Calculated properties

When an In atom (bonded to 5 O and 1 H; to 4 O without the defect; 1.86 Å from the defect) at interstitial H (charge -1; as H on metal; nearest metals Ga at 1.8 Å, In at 1.9 Å, In at 3.0 Å, In at 3.6 Å and In at 3.7 Å) in amorphous oxide of In and Ga in the atomic ratio 1:1 is calculated with LAK on r²SCAN geometries (remark: such values missed their lab check, which had only other elements; a learned potential made the glass; usually not the lowest form at this charge; includes a lasting rearrangement of the glass), the ¹¹⁵In nuclear quadrupole coupling constant (C_Q) is 302 MHz.
When an In atom (with a share of the trapped electrons; neighbours O at 2.10, 2.10 and 2.17 Å; nearest metal Ga at 2.50 Å; 4.76 Å from the defect) at interstitial H (charge -1; as a hydroxyl; nearest metals Ga at 2.3 Å, Ga at 2.4 Å, Ga at 2.6 Å, Ga at 3.0 Å and In at 3.3 Å) in amorphous oxide of In and Ga in the atomic ratio 1:2 is calculated with LAK on r²SCAN geometries (remark: such values missed their lab check, which had only other elements; a learned potential made the glass; metals trap two of the electrons, and in HSE06 such forms are almost never as stable as charge +1), the ¹¹⁵In nuclear quadrupole coupling constant (C_Q) is -428 MHz and the EFG asymmetry parameter η is 0.59.